Simulation summary

InAl(BO3)2 (space group R-3); r²SCAN; net magnetization 0.00 μB per atom
Ruddlesden–Popper Cd₂Cs₃Cl₇; PBE; net magnetization 0.00 μB per atom
NbKBr₆ (space group F-43m, cubic); r²SCAN; net magnetization 0.00 μB per atom
Rh₃Se₈ (space group R-3, rhombohedral); r²SCAN; net magnetization 0.00 μB per atom
FeAg₂Ba₂O₂Se₂ (space group I4/mmm, tetragonal); r²SCAN; net magnetization 0.00 μB per atom
PbOsF6 (space group P-1); r²SCAN; net magnetization 0.00 μB per atom
cubic thallium monobromide (space group Pm-3m, cubic); PBE; net magnetization 0.00 μB per atom
RaMnO₄B (space group Pnma, orthorhombic); r²SCAN+U+rVV10 (remark: the magnetic order is undecided); net magnetization 0.57 μB per atom
CsLaS2 (space group R-3m); HSE06; net magnetization 0.00 μB per atom
PdCo (space group Pnma, orthorhombic); PBE; net magnetization 1.13 μB per atom; vs experiment: PdCo (Fm-3m): saturation moment per atom = 1.16 μB (extrapolated to 0 K and infinite field, magnetic induction)
ZnPt₂Ba₂ (space group I4/mmm, tetragonal); r²SCAN; net magnetization 0.00 μB per atom
dimanganese silicate (space group P-42m, tetragonal); r²SCAN; net magnetization 0.00 μB per atom